Simulation summary

Sc₄SiGeS₂ in I4̄m2, no. 119 by DFT-PBEsol -> near-Fermi-level density of states (DOS, window half-width ≈ 0.2 eV) 0.226 states/eV per atom, isotropic shear modulus μ (Hill approximation) 54.84 GPa, E_VRH 137.5 GPa, elastic stiffness coefficient c11 218.9 GPa, elastic stiffness coefficient c12 31.75 GPa, elastic stiffness coefficient c13 28.47 GPa
CoBiTe in Pmn21 by WC -> near-Fermi-level density of states (DOS, window half-width ≈ 0.2 eV) 0.440 states/eV per atom
Y₃LiAl₂ in P4/mmm, no. 123, lattice fixed to that of Sc₃LiAl₂ by DFT-r2SCAN -> near-Fermi-level density of states (DOS, window half-width ≈ 0.2 eV) 0.421 states/eV per atom
BaCaMg in I4mm, no. 107 by DFT (LDA) -> near-Fermi-level density of states (DOS, window half-width ≈ 0.2 eV) 1.070 states/eV per atom, avg. Fermi velocity v_F 3.237 10⁵ m/s
Pb₃HgTe₄ in P4/mmm, no. 123 by DFT-PBEsol -> near-Fermi-level density of states (DOS, window half-width ≈ 0.2 eV) 0.389 states/eV per atom, isotropic shear modulus μ (Hill approximation) 18.21 GPa, E_VRH 48.23 GPa, elastic stiffness coefficient c11 69.93 GPa, elastic stiffness coefficient c12 47.56 GPa, elastic stiffness coefficient c13 21.72 GPa
Sn₂PbSi in P6̄m2, no. 187, -1% strain applied along the [0001] axis by DFT (LDA) -> near-Fermi-level density of states (DOS, window half-width ≈ 0.2 eV) 0.191 states/eV per atom
TbNbSi in P4/nmm, no. 129 by DFT-PBEsol -> near-Fermi-level density of states (DOS, window half-width ≈ 0.2 eV) 2.861 states/eV per atom, spin polarization near E_F -75.54 %, highest spin magnetic moment among all atomic sites 6.124 Bohr magnetons
La₂ZnAgGe₂ in P6̄m2, no. 187 by DFT-PBEsol -> near-Fermi-level density of states (DOS, window half-width ≈ 0.2 eV) 0.797 states/eV per atom, isotropic shear modulus μ (Hill approximation) 37.18 GPa, E_VRH 95.55 GPa, elastic stiffness coefficient c11 156.7 GPa, elastic stiffness coefficient c12 45.36 GPa, elastic stiffness coefficient c13 61.62 GPa
WPtAgAl in F4̄3m, no. 216 by WC -> near-Fermi-level density of states (DOS, window half-width ≈ 0.2 eV) 1.231 states/eV per atom, avg. Fermi velocity v_F 1.872 10⁵ m/s
RhB in I41md by DFT (LDA) -> near-Fermi-level density of states (DOS, window half-width ≈ 0.2 eV) 0.349 states/eV per atom, avg. Fermi velocity v_F 3.131 10⁵ m/s
NbIrCo2 in P4/mmm, -1.6% biaxial strain in the (110) plane by HSEsol -> near-Fermi-level density of states (DOS, window half-width ≈ 0.2 eV) 0.308 states/eV per atom, avg. Fermi velocity v_F 5.624 10⁵ m/s, strain-induced change in total energy 13.15 meV/atom, direction-averaged in-plane stress σ_ip (positive for tension) -10.97 GPa
SrCu₂O₃ in Cmmm, no. 65 by DFT (LDA) -> near-Fermi-level density of states (DOS, window half-width ≈ 0.2 eV) 0.310 states/eV per atom
TiIr in Cmmm, no. 65, (001)-plane biaxial strain: +1.5% by vdW-DF-C09 -> near-Fermi-level density of states (DOS, window half-width ≈ 0.2 eV) 0.787 states/eV per atom, avg. Fermi velocity v_F 3.596 10⁵ m/s, strain-induced change in total energy 9.260 meV/atom, direction-averaged in-plane stress σ_ip (positive for tension) 6.771 GPa
HfV₂S₄Se₂ in P3̄m1, no. 164, lattice fixed to that of HfZr₂S₄Se₂ by r2SCAN+D3(BJ) -> near-Fermi-level density of states (DOS, window half-width ≈ 0.2 eV) 0.456 states/eV per atom, spin polarization near E_F 76.75 %, highest spin magnetic moment among all atomic sites 1.497 Bohr magnetons
YZr₂ in R3̄m, no. 166 by HISS+SOC -> near-Fermi-level density of states (DOS, window half-width ≈ 0.2 eV) 0.749 states/eV per atom, avg. Fermi velocity v_F 3.477 10⁵ m/s
NbCu in P2/m, no. 10 by DFT-PBEsol -> near-Fermi-level density of states (DOS, window half-width ≈ 0.2 eV) 0.858 states/eV per atom
PdWP2 in P63/mmc by DFT (LDA) -> near-Fermi-level density of states (DOS, window half-width ≈ 0.2 eV) 0.242 states/eV per atom
NaPrSe₂ in R3̄m, no. 166 by GAM -> near-Fermi-level density of states (DOS, window half-width ≈ 0.2 eV) 1.591 states/eV per atom, avg. Fermi velocity v_F 0.520 10⁵ m/s, spin polarization near E_F 100 %, highest spin magnetic moment among all atomic sites 2.179 Bohr magnetons
TaSiGe in P3₂12, no. 153 by BEEF-vdW -> near-Fermi-level density of states (DOS, window half-width ≈ 0.2 eV) 0.360 states/eV per atom
TaRuRhGa in F4̄3m, no. 216 by MS0 -> near-Fermi-level density of states (DOS, window half-width ≈ 0.2 eV) 0.984 states/eV per atom, avg. Fermi velocity v_F 2.376 10⁵ m/s
CaMgZn₂Al in I4̄m2, no. 119, (001)-plane biaxial strain: +1.5% by DFT-r2SCAN -> near-Fermi-level density of states (DOS, window half-width ≈ 0.2 eV) 0.458 states/eV per atom, direction-averaged in-plane stress σ_ip (positive for tension) 1.154 GPa
TiSnS₂Te₂ in P3m1, no. 156 by r2SCAN+D3(BJ) -> near-Fermi-level density of states (DOS, window half-width ≈ 0.2 eV) 0.236 states/eV per atom
PbHg₄Te₃Se₂ in C2/m, no. 12 by TM -> near-Fermi-level density of states (DOS, window half-width ≈ 0.2 eV) 0.369 states/eV per atom
HfZrTa₂Ge₂ in I4mm, no. 107, +0.5% strain applied along the [110] axis by DFT-PBEsol -> near-Fermi-level density of states (DOS, window half-width ≈ 0.2 eV) 0.461 states/eV per atom, strain-induced change in total energy 0.499 meV/atom, uniaxial stress (tension positive) 1.629 GPa